Simulation summary

ordered W₀.₅Mo₀.₅Be₂ (space group P3̄m1, trigonal); r²SCAN; average interband ε₂ between 800 and 2500 nm 37
BaIn (space group Cmmm); r²SCAN; N_5d(EF) of Ba in states/(eV·Ba atom) 0.42; N_5s(EF) of In in states/(eV·In atom) 0.028; N_5p(EF) of In in states/(eV·In atom) 0.68
YPSe2S2 (space group P-1); r2SCAN+rVV10; conduction-band effective mass 21° off the bc-plane normal 0.49 m_e; electron effective mass at 22° from the b axis 1.1 m_e; effective electron mass at 20° to the [11̄1] direction 1.9 m_e
Br₆CdRbSb (space group P312, trigonal); HSE; computed band gap Eg 3.7 eV